Simulation summary

| Formula | Space group | System | Theory | Remark | Result |
|---|---|---|---|---|---|
| monoclinic CuAg2O | #12 | - | r²SCAN | - | formation energy -0.16 eV/atom |
| orthorhombic Ta2Se5 | #59 | (001) biaxial strain, ε = -1% | HSE06+D3 | doubtful | hole mass (harmonic mean over directions) 0.678 m_e |